Compound; Symmetry; Case; Theory; Remark; Lowest energy change on exchanging the positions of two dissimilar atoms [eV]
Mn12Ge5; R32; -; DFT-r2SCAN; -; 1.27
tetragonal Mg₂HgZnSe₄; I4̄2m; -; DFT-r2SCAN; -; 0.02
monoclinic AgZnGaS₃; Cm; -; DFT-r2SCAN; -; 0.20
chalcopyrite LiInS₂; -; -; DFT-r2SCAN; -; 1.27
cubic TiFe₅; F4̄3m; elements: metals; DFT-r2SCAN; -; 0.70
hexagonal Ta₂Fe₃Ge; P6₃/mmc; -; DFT-r2SCAN; -; 0.82
monoclinic LaBi₃Te₆; C2/m; elements: metals; DFT-r2SCAN; -; -0.09
monoclinic MgMn₂Mo₃O₁₂; P2/c; elements: metals; r2SCAN+U; -; -0.01
tetragonal UCo₂Ge₂; I4/mmm; -; DFT-r2SCAN; -; 2.42
tetragonal TaMnPd₆; P4/mmm; -; DFT-r2SCAN; -; 0.23
NiAs-type IrSn; -; -; DFT-r2SCAN; -; 3.07
Nd3TiSb5; P63/mcm; -; DFT-r2SCAN; -; 2.58
tetragonal LaCoSb₂; P4/nmm; -; r2SCAN+rVV10; another defect is cheaper; 2.74
orthorhombic Mn₅GeSi₂; Cmcm; elements: metals; r2SCAN+rVV10; -; 0.05
rhombohedral Cu₄HfTe₄; R3m; elements: metals; r2SCAN+rVV10; -; 1.02
L21 Ru₂FeSi; -; -; DFT-r2SCAN; -; 0.77
Ac2Sn3; P-1; -; DFT-r2SCAN; another defect is cheaper; 2.29
β-Mg₂Si; -; elements: metals; DFT-r2SCAN; -; 4.34
tetragonal AgCu₂SbSe₄; I4̄2m; -; DFT-r2SCAN; -; 0.10
tetragonal Cu₂InBS₄; I4̄2m; elements: metals; DFT-r2SCAN; -; 1.09
MgCu2-type CaAl₂; -; -; DFT-r2SCAN; -; 2.90
InVO4; P-1; elements: metals; DFT-HSE06; -; 3.12
CaCu5-type YNi₅; -; -; DFT-r2SCAN; another defect is cheaper; 4.97
orthorhombic Zr₃AuN; Cmcm; elements: metals; DFT-r2SCAN; -; 3.95